First-principles data

formula  space group  system  functional  remark  theoretical band-gap energy [eV]  lab value
(100)-oriented TaVN$_{2}$ surface  Imm2  4.3 Å film  DFT-r2SCAN  -  0.00  -
(110)-oriented theta-Al$_{2}$O$_{3}$ surface  -  8.6 Å film  DFT-PBE  -  3.18  bulk Al2O3 (θ, C2/m): band gap = 7.4 eV
W2S3Se  P2/m  -  DFT-HSE06  -  1.35  -
BaMgC2O6  R-3m  (11-20) surface, 7.5 Å film  PBE0@PBE  -  6.50  -
WTeSe  Pm  free-standing 2D crystal, 1 layer  DFT-PBE  doubtful: the gap is so narrow that the bands may be crossed or inverted  0.07  -
B3 AlSb  -  -  MS2  -  1.60  band gap = 1.6 eV (300 K)
MgO  Fm-3m  (001) surface, 6.4 Å film  DFT-PBE  -  3.43  bulk MgO (Fm-3m): band gap = 7.8 eV (direct)
Cs2Zn2Cl3Br3  P-6m2  -  PBE0  -  5.53  -
CsRbPdCl$_{6}$  F-43m  -  DFT-PBEsol  -  1.26  -
ordered CrBr$_{1.5}$Cl$_{1.5}$  -  free-standing 2D crystal  HSEsol  -  3.49  -
BiSbSeTe2  R3m  sheet, 3 layers  PBE+D3(BJ)  -  0.30  -
SiO$_{2}$  -  (001) thin film, about 9 Å thick  HSEsol  -  5.20  -
orthorhombic NiGe  Pnma  (001) surface, 8.6 Å film  BLYP  -  0.00  -
AlBAsSb  R3m  (11-20) surface, 7.8 Å film  WC  -  0.32  -
SiC  Imm2  -  DFT-PBE  -  0.22  SiC (α (hexagonal), P63mc): band gap = 2.9 eV
HfSn2Se6  C2/m  -  PBE+D3(BJ)  doubtful: the gap is so narrow that the bands may be crossed or inverted  0.07  -